Simulation summary

diyttrium tritelluride (Y₂Te₃) (P2/m) by rev-vdW-DF2 => mass per unit volume 5.45 g/cm3, E_hull (compound itself excluded from the hull) 71 meV/atom, density of states at the Fermi level 0.20 per eV per atom
SnPa₃N₄ (P4/mmm) by DFT-r2SCAN => mass per unit volume 10.33 g/cm3, E_hull (compound itself excluded from the hull) -56 meV/atom, atomisation energy per atom 6.94 eV/atom, density of states at the Fermi level 0.142 per eV per atom